orthorhombic NbW2Mo9 (space group Immm) ((010) biaxial strain, ε = -1.5%) was studied in r2SCAN, where its volume equals 15.6 Å³ per atom. Within HSE03, tetragonal GdGaAl3 (space group I4mm) is found to have a lowest optical phonon at the zone centre (negative if imaginary) of 91.77 cm⁻¹. Within LDA, tetragonal FrRbK2OBr2 (space group I4mm) (remark: doubtful) is found to have a mean electronic relative permittivity of 3.175 and a long-wavelength refractive index (mean over directions) of 1.782. Within PBEsol, LiScNiPb (space group F-43m) is found to have an elastic constant C44 of 72.82 GPa, a Poisson's ratio (Hill average) of 0.236, a longitudinal speed of sound in a polycrystal of 4.502 km/s, a transverse speed of sound in a polycrystal of 2.648 km/s and an elastic Debye temperature of 347.2 K. Within r2SCAN, rhombohedral BaTa2As2O11 (space group R-3m) ((11-20) biaxial strain, ε = -1.2%) is found to have a lowest optical phonon at the zone centre (negative if imaginary) of -91.97 cm⁻¹, a mean electronic relative permittivity of 3.623 and a long-wavelength refractive index (mean over directions) of 1.903. tetragonal Cs2GeClBr5 (space group I4mm) was studied in AM05 (remark: without LO-TO splitting), where its top optical phonon equals 279 cm⁻¹. Cu3Au-type Pt3In ((111) biaxial strain, ε = +0.8%) was studied in HSE06 (remark: without LO-TO splitting), where its top optical phonon equals 183 cm⁻¹. Within HSE06, trigonal Ba3SrTa2O9 (space group P-3m1) ((0001) biaxial strain, ε = +1%) is found to have a calculated band gap of 4.83 eV.